Computed values

| formula | space group | system | theory | surface energy γ [J m-2] |
|---|---|---|---|---|
| B-Ta2O5 | C2/c, no. 15 | (11-1) slab | r²SCAN | 1.13 |